r2SCAN shifted to the HSE06 gap run on RhBa₄SbO₈ in Cmmm, orthorhombic finished: refractive index at 589 nm (along a) = 2.08, refractive index at 589 nm (along b) = 2.17, refractive index at 589 nm (along c) = 2.09
r²SCAN run on AgCu₄Sb in F4̄3m, cubic finished: electrons per atom (filled shells, Sb 5p) = 3.8, band centre from the Fermi level (filled shells, Sb 5p) = -4.13 eV
r²SCAN run on Ga₃Ag₆Ba₂ in P6̄2m, hexagonal finished: quadrupole coupling size (Ga) = 4.09 MHz, highest NQR line (Ga) = 2.22 MHz
r²SCAN run on ScY₃O₆ in R3̄, rhombohedral finished: field gradient Vzz (Y) = -7.29 ×10²¹ V/m², field gradient's asymmetry (Y) = 0.31